{"formula": "amorphous oxide of Ga and Zn in the atomic ratio 5:1", "case": "O atom (of a hydroxyl; neighbours Ga at 1.92 Å (which has 4 O), Ga at 1.95 Å (5 O); H at 0.993 Å; 0.99 Å from the defect) at interstitial H (charge +1; as a hydroxyl; nearest metals Ga at 2.3 Å, Ga at 2.4 Å, Ga at 2.7 Å, Ga at 2.9 Å and Ga at 3.0 Å)", "xc": "r2SCAN with a full core hole", "remark": "such values missed their lab check; a learned potential made the glass", "shift of the onset of the O K-edge absorption (relative to the same atom without the defect) [eV]": 1.70, "shift of the centroid of the O K-edge absorption (relative to the same atom without the defect) [eV]": 1.01}
{"formula": "amorphous oxide of In and Ga in the atomic ratio 1:2", "case": "O atom (neighbours Ga at 1.82 Å (which has 4 O), In at 2.21 Å (7 O), In at 2.22 Å (5 O); 2.97 Å from the defect) at an O vacancy (charge 0; the missing O was bonded to 1 In and 2 Ga; nearest metals In at 1.7 Å, Ga at 1.8 Å, Ga at 2.8 Å, Ga at 3.1 Å and In at 3.3 Å)", "xc": "LAK with a full core hole on r2SCAN geometries", "remark": "such values missed their lab check; a learned potential made the glass; includes a lasting rearrangement of the glass", "shift of the onset of the O K-edge absorption (relative to the same atom without the defect) [eV]": -0.54, "shift of the centroid of the O K-edge absorption (relative to the same atom without the defect) [eV]": 0.01}
{"formula": "low-density a-InGaZnO4 (ρ = 4.75 g/cm³)", "case": "O atom (neighbours Zn at 2.03 Å (which has 5 O), In at 2.04 Å (4 O), In at 2.13 Å (5 O); 2.52 Å from the defect) at an O vacancy (charge +2; the missing O was bonded to 3 In; nearest metals In at 2.2 Å, In at 2.3 Å, In at 2.6 Å, Ga at 3.3 Å and Zn at 3.7 Å)", "xc": "r2SCAN with half a core hole", "remark": "such values missed their lab check; a learned potential made the glass; includes a lasting rearrangement of the glass", "shift of the onset of the O K-edge absorption (relative to the same atom without the defect) [eV]": -0.93, "shift of the centroid of the O K-edge absorption (relative to the same atom without the defect) [eV]": -0.23}
{"formula": "amorphous In-Ga-Zn oxide (In:Ga:Zn = 2:3:1)", "case": "O atom (neighbours Ga at 1.90 Å (which has 3 O), Zn at 1.94 Å (4 O), In at 2.13 Å (5 O); 1.94 Å from the defect) at an O vacancy (charge 0; the missing O was bonded to 2 In, 1 Ga and 1 Zn; nearest metals Ga at 1.6 Å, In at 1.7 Å, Zn at 2.1 Å, In at 2.5 Å and In at 3.5 Å)", "xc": "LAK with a full core hole on r2SCAN geometries", "remark": "such values missed their lab check; a learned potential made the glass", "shift of the onset of the O K-edge absorption (relative to the same atom without the defect) [eV]": -0.22, "shift of the centroid of the O K-edge absorption (relative to the same atom without the defect) [eV]": -0.83}
{"formula": "amorphous multicomponent oxide with In, Ga and Zn cations in a mole ratio of 3:2:1", "case": "O atom (of a hydroxyl; neighbours Zn at 2.01 Å (which has 4 O), Ga at 2.03 Å (5 O), Zn at 2.12 Å (4 O); H at 0.992 Å; 0.99 Å from the defect) at interstitial H (charge +1; as a hydroxyl; nearest metals Ga at 2.4 Å, Zn at 2.4 Å, Zn at 2.6 Å, In at 2.6 Å and In at 2.7 Å)", "xc": "r2SCAN with half a core hole", "remark": "such values missed their lab check; a learned potential made the glass", "shift of the onset of the O K-edge absorption (relative to the same atom without the defect) [eV]": 2.03, "shift of the centroid of the O K-edge absorption (relative to the same atom without the defect) [eV]": 1.67}
{"formula": "amorphous oxide of In and Zn in the atomic ratio 5:1", "case": "O atom (of a hydroxyl; neighbours In at 2.23 Å (which has 6 O), In at 2.26 Å (5 O), In at 2.28 Å (5 O); H at 0.984 Å; 0.98 Å from the defect) at interstitial H (charge +1; as a hydroxyl; nearest metals In at 2.4 Å, In at 2.6 Å, Zn at 2.8 Å, In at 2.8 Å and In at 2.8 Å)", "xc": "r2SCAN with half a core hole", "remark": "such values missed their lab check; a learned potential made the glass", "shift of the onset of the O K-edge absorption (relative to the same atom without the defect) [eV]": 2.33, "shift of the centroid of the O K-edge absorption (relative to the same atom without the defect) [eV]": 1.50}
{"formula": "amorphous oxide of In and Ga in the atomic ratio 1:1", "case": "O atom (of a hydroxyl; neighbours Ga at 2.10 Å (which has 5 O), In at 2.19 Å (6 O), In at 2.28 Å (6 O); H at 0.975 Å; 0.98 Å from the defect) at interstitial H (charge +1; as a hydroxyl; nearest metals In at 2.5 Å, Ga at 2.7 Å, In at 2.7 Å, In at 2.8 Å and Ga at 2.9 Å)", "xc": "LAK with a full core hole on r2SCAN geometries", "remark": "such values missed their lab check; a learned potential made the glass", "shift of the onset of the O K-edge absorption (relative to the same atom without the defect) [eV]": 2.33, "shift of the centroid of the O K-edge absorption (relative to the same atom without the defect) [eV]": 0.78}
{"formula": "amorphous Ga-Zn oxide (Ga:Zn = 1:1)", "case": "O atom (neighbours Ga at 1.83 Å (which has 4 O), Zn at 1.94 Å (4 O), Zn at 2.01 Å (5 O); 1.5 Å from the defect) at an O vacancy (charge +2; the missing O was bonded to 4 Zn; nearest metals Zn at 1.8 Å, Zn at 2.1 Å, Zn at 2.4 Å, Zn at 2.5 Å and Ga at 3.0 Å)", "xc": "LAK with a full core hole on r2SCAN geometries", "remark": "such values missed their lab check; a learned potential made the glass", "shift of the onset of the O K-edge absorption (relative to the same atom without the defect) [eV]": 0.13, "shift of the centroid of the O K-edge absorption (relative to the same atom without the defect) [eV]": 0.23}
{"formula": "amorphous oxide of Ga and Zn in the atomic ratio 2:1", "case": "O atom (neighbours Ga at 1.81 Å (which has 4 O), Zn at 1.90 Å (4 O), Zn at 1.90 Å (4 O); 3.13 Å from the defect) at an O vacancy (charge +2; the missing O was bonded to 2 Ga and 2 Zn; nearest metals Ga at 2.1 Å, Zn at 2.2 Å, Ga at 2.4 Å, Ga at 3.5 Å and Zn at 3.5 Å)", "xc": "LAK with a full core hole on r2SCAN geometries", "remark": "such values missed their lab check; a learned potential made the glass; includes a lasting rearrangement of the glass", "shift of the onset of the O K-edge absorption (relative to the same atom without the defect) [eV]": -0.61, "shift of the centroid of the O K-edge absorption (relative to the same atom without the defect) [eV]": 0.17}
{"formula": "amorphous oxide of In and Zn in the atomic ratio 1:2", "case": "O atom (neighbours In at 2.05 Å (which has 4 O), In at 2.15 Å (5 O), In at 2.27 Å (5 O); 2.35 Å from the defect) at an O vacancy (charge +2; the missing O was bonded to 2 In and 2 Zn; nearest metals Zn at 2.2 Å, In at 2.5 Å, Zn at 2.6 Å, In at 2.6 Å and Zn at 3.3 Å)", "xc": "r2SCAN with a full core hole", "remark": "such values missed their lab check; a learned potential made the glass", "shift of the onset of the O K-edge absorption (relative to the same atom without the defect) [eV]": -0.13, "shift of the centroid of the O K-edge absorption (relative to the same atom without the defect) [eV]": -0.67}